HSE06 gives Cu2CdSiSe2Te2 (C2, #5) (uniaxially strained by -3% along [001]) an a-axis length of 12.84 Å, a b-axis lattice constant of 6.029 Å, a c-axis length of 5.767 Å, a crystallographic density Dx of 5.614 g/cm3, an average nearest-neighbour interatomic distance of 2.441 Å and a minimum distance from Te to its nearest neighbors of 2.522 Å. PBEsol gives TiTa2NiSi4 (Pmm2, #25) (6 GPa) an a-axis length of 3.399 Å, a b-axis lattice constant of 7.316 Å, a c-axis length of 4.428 Å, a crystallographic density Dx of 8.757 g/cm3, an average nearest-neighbour interatomic distance of 2.470 Å and a minimum distance from Ti to its nearest neighbors of 2.575 Å. r2SCAN gives Na2AgAuTe2 (P-6m2) an a-axis length of 4.702 Å, a c-axis length of 8.334 Å, a crystallographic density Dx of 6.307 g/cm3 and an average nearest-neighbour interatomic distance of 2.950 Å. r2SCAN gives Sc3GaAl2N6 (Cm, #8) (uniaxially strained by -1.6% along [001]) an a-axis length of 11.40 Å, a b-axis lattice constant of 3.381 Å, a c-axis length of 7.574 Å, a crystallographic density Dx of 3.922 g/cm3, an average nearest-neighbour interatomic distance of 1.957 Å and a minimum distance from Sc to its nearest neighbors of 2.027 Å. r2SCAN gives BaAl2Zr2O8 (P-3, #147) an a-axis length of 5.692 Å, a c-axis length of 8.223 Å, a crystallographic density Dx of 3.611 g/cm3 and an average nearest-neighbour interatomic distance of 1.856 Å. PBEsol gives FeTaNbO6 (Cm) (spins parallel) an a-axis length of 9.777 Å, a b-axis lattice constant of 3.758 Å, a c-axis length of 6.546 Å, a crystallographic density Dx of 6.469 g/cm3 and an average nearest-neighbour interatomic distance of 1.875 Å. r2SCAN predicts that delta′-NbN (P63/mmc, #194) (uniaxially strained by +1.5% along [11-20]) has an a-axis length of 2.970 Å, a c-axis length of 5.567 Å, a crystallographic density Dx of 8.267 g/cm3, an average nearest-neighbour interatomic distance of 2.205 Å, a minimum distance from Nb to its nearest neighbors of 2.205 Å and a distance from Nb to its farthest first-shell neighbor of 2.220 Å. In the lab, unstrained NbN (phase not stated) shows a density of 8470 kg/m³. In the lab, unstrained NbN (δ (NbN II), hexagonal, P63/mmc) shows a = 2.968, c = 5.535 Å (X-ray powder diffraction). PBEsol gives MnO2 (Pnnm, #58) (+1.5% (001) biaxial strain) an a-axis length of 4.402 Å, a b-axis lattice constant of 4.478 Å, a c-axis length of 2.803 Å, a crystallographic density Dx of 5.226 g/cm3, an average nearest-neighbour interatomic distance of 1.870 Å and a minimum distance from Mn to its nearest neighbors of 1.870 Å. In the lab, unstrained MnO2 (phase not stated) shows a density of 5 g/cm³ (298 K). r2SCAN predicts that RaN2 (C2/c, #15) (-1.5% (010) biaxial strain) has an a-axis length of 7.242 Å, a b-axis lattice constant of 4.592 Å, a c-axis length of 7.425 Å, a crystallographic density Dx of 7.074 g/cm3, an average nearest-neighbour interatomic distance of 1.733 Å and a minimum distance from Ra to its nearest neighbors of 2.739 Å. PBEsol predicts that VPtGa (Cmcm) (-4.5% uniaxial strain along [010]) has an a-axis length of 4.407 Å, a b-axis lattice constant of 7.197 Å, a c-axis length of 5.311 Å, a crystallographic density Dx of 12.45 g/cm3, an average nearest-neighbour interatomic distance of 2.511 Å and a minimum distance from Pt to its nearest neighbors of 2.438 Å. r2SCAN predicts that Pt4Ni3PdAu4Ga4 (I4mm, #107) has an a-axis length of 5.769 Å, a c-axis length of 13.95 Å, a crystallographic density Dx of 15.23 g/cm3 and an average nearest-neighbour interatomic distance of 2.566 Å. r2SCAN gives Pd8Zn2Sb (C2/m, #12) an a-axis length of 13.86 Å, a b-axis lattice constant of 4.096 Å, a c-axis length of 6.133 Å, a crystallographic density Dx of 10.98 g/cm3, an average nearest-neighbour interatomic distance of 2.604 Å and a cell angle beta (conventional cell) of 106.4 °.